Simulation summary

When AuCuLiPSe₄ (I-4) is calculated with PBEsol (remark: doubtful: the cell and its end members may not have kept one structure), the excess enthalpy over a mechanical mixture of I-42m AuCu₂PSe₄ and I-42m AuLi₂PSe₄ is -0.420 meV atom⁻¹.